Computed values

crystal	case	theory	remark	result
Si–N bond-breaking reaction between H2SO4 and SiF3-N(SiH3)2 (silicon nitride in the cluster approximation) under aqueous conditions	3 extra explicit H2O, [preassociated etchant] = 1 M, associative alternative to the lowest-energy path found	LC-ωPBE-D3(BJ)/SMD//B3LYP-D4	this method missed its lab check; rough, as a constrained structure stands in for a saddle; ωB97M-V's Si-N barriers are far below those from measured etch rates	Gibbs free energy barrier at 25 °C (largest rise from the reactants or any preceding minimum) 52.4 kJ mol⁻¹
surface reaction CH3NHCHCH2_ads → CH3NHCCH2_ads + H_ads on single-crystal Ru(0001)	-	optB88-vdW//rev-vdW-DF2	the same calculation in rev-vdW-DF2 missed its lab check	intrinsic activation energy of the surface step, from the adsorbed reactant 0.36 eV; transition-state level on the energy profile, with the gas-phase reactant as zero -1.61 eV